compound; functional; sound velocity, longitudinal [km s⁻¹]; v_T [km s⁻¹]; Θ_D [K]
CaFe4Sb12 skutterudite; vdW-DF2; 3.91; 2.36; 261